Cs2PbBrI3 in Immm / GGA-PBEsol / average volume per atom: 49.3 Å^3/atom
wurtzite ZnS in P6_3mc, at 4 gigapascals / HSE06 hybrid DFT / calculated E_g: 3.53 eV; vs experiment: ZnS (2H, P63mc) at ambient pressure: band gap 3.91 eV (2 K, gap at Gamma)
AgInTe2O8 in C2/m / HSE06 hybrid DFT / calculated minimum direct energy gap: 2.028 eV
Tl2SeSO5 in P1, constrained to the Cs2SeSO5 lattice / MACE-MPA-0 (machine-learned potential) (remark: without LO-TO splitting) / ω_max(Γ): 961 1/cm
ScNi2Ga2 in I4/mmm / GGA-PBEsol / average volume per atom: 14.6 Å^3/atom
RuCu2Al in F-43m / HSE12s / wavenumber of the lowest-lying optical phonon at the Brillouin zone centre (negative if imaginary): 175.5 1/cm
Ca4AlCo3O10 in Cm / r2SCAN meta-GGA / net magnetization: 0.51 μ_B/atom
Ba2ZnSeO6 in Fm-3m, -1.2% biaxial strain parallel to (001) / r²SCAN+D3(BJ) / average volume per atom: 12.5 Å^3/atom